First-principles data

r²SCAN run on monoclinic Ni2FeSe4 [C2/m, no. 12] finished: single-crystal elastic constant C44 = 41.9 GPa, single-crystal elastic constant C55 = 34.9 GPa, single-crystal elastic constant C66 = 28.2 GPa, single-crystal elastic constant C15 = -11.0 GPa, single-crystal elastic constant C25 = 1.5 GPa, single-crystal elastic constant C35 = -5.8 GPa
r²SCAN run on monoclinic chromium diphosphide [C2/m, no. 12] finished: single-crystal elastic constant C44 = 160 GPa, single-crystal elastic constant C55 = 160 GPa, single-crystal elastic constant C66 = 135 GPa, single-crystal elastic constant C15 = 3.5 GPa, single-crystal elastic constant C25 = 1.6 GPa, single-crystal elastic constant C35 = -2.7 GPa
r2SCAN+rVV10 run on monoclinic NiV2Se4S2 [C2/m, no. 12] finished: single-crystal elastic constant C44 = 18.1 GPa, single-crystal elastic constant C55 = 17.1 GPa, single-crystal elastic constant C66 = 11.0 GPa, single-crystal elastic constant C15 = 1.8 GPa, single-crystal elastic constant C25 = 4.4 GPa, single-crystal elastic constant C35 = 20.2 GPa
r²SCAN run on La5Fe2Bi [Fmmm] finished: single-crystal elastic constant C44 = 29.3 GPa, single-crystal elastic constant C55 = 23.8 GPa, single-crystal elastic constant C66 = 22.1 GPa